Formula  Space group  Case  Functional  N(E) within ~0.4 eV of E_F [states/eV per atom]
TaNb₂MoS₈  Pmm2  v_S⁰ center (site 2 of 4), 24-atom supercell  r²SCAN+D3(BJ)  0.407